Computed values

[r2SCAN+rVV10 shifted to the HSE06 gap] C2H8N6O2 (space group Pna21): refractive index extrapolated to infinite wavelength = 1.62, electronic contribution to the dielectric constant = 2.64, RI at 589 nm = 1.64, static electronic birefringence = 0.110, optical birefringence at 589 nm = 0.113, Abbe coefficient = 55
[DFT-r2SCAN] Y2Pt3AgGe4 (space group P-4m2): unscreened Drude plasma frequency ħω_p = 5.15 eV, lowest of the three principal unscreened plasma energies = 4.35 eV, lowest-energy plasmon = 15.45 eV, −ε1/ε2 at 633 nm = 0.30, solar absorptivity of the opaque material = 42 %, visible light transmittance of a 10 nm film = 39 %